Q: What does HSE06 hybrid DFT give for Ta2CB (space group P-6m2)?
A: The formation energy from the elements is -0.42 eV atom⁻¹.

Q: What does OFR2 give for Ta₂NbGe₂Si₄ (space group C222, #21)?
A: The formation energy from the elements is -0.39 eV atom⁻¹.